First-principles data

Compound	Symmetry	Method	Remark	Energy of mixing ΔE_mix (reference states: Ga2O3 and Gd2O3, both in space group C2/m) [meV per atom]
Gd3GaO6	Cm	DFT-HSE06	doubtful: the cell and its end members may not have kept one structure	131.6